Calculated properties

crystal  space group  system  method  remark  result
Zn2Sc6O  Fm-3m, No. 225  -  DFT (r2SCAN)  -  ΔEf -0.9 eV/atom
CaBiO3  R3, No. 146  at a pressure of 15 GPa  DFT (r2SCAN)  -  static dielectric constant κ 15
MgLaAg2Al  I-4m2  -  PET-OMat-S (machine-learned potential)  -  lowest ω_opt(Γ) (< 0 if imaginary) 74.17 cm^-1
Zr2BS MAX phase  -  -  rSCAN  doubtful: it includes the strain energy of another functional's geometry  ΔEf -1.4 eV/atom
Hf4NbMoC6  C2/m  -  r2SCAN+rVV10+SOC  -  volume 12 Å3/atom
TiPtGe  P-6m2, No. 187  -  HSEsol  -  theoretical E_gap 0.0 eV
CdB2GeO6  R-3, No. 148  -  DFT (r2SCAN)  -  D_calc 5.185 g/cm3; average nearest-neighbor distance 1.521 Å; a 4.696 Å; unit cell dimension c 15.23 Å; Cd-site bond length averaged over the 6 nearest neighbours 2.319 Å
MgLaCu2  Fm-3m, No. 225  -  DFT-PBEsol  -  volume 20 Å3/atom
TiAuZnAl  Pmmm, No. 47  -  SG4  -  ΔEf -0.4 eV/atom
HgSnBi2  I-42d, No. 122  -  DFT (r2SCAN)  -  volume 39 Å3/atom
SnGeSi4  Cm, No. 8  -  PET-OMat-S (machine-learned potential)  -  volume 23 Å3/atom
FeCo2PtN  P4/mmm, No. 123  -  DFT (r2SCAN)  -  density of states N(E) averaged over approximately EF ± 0.2 eV 0.544 states/eV per atom; spin polarisation of the electronic states near the Fermi level -70.06 %; maximum atom-resolved spin moment 2.918 μ_B